First-principles data

[r²SCAN] ordered AlP0.5As0.5 (P-4m2): V/N = 21.6 Å³/atom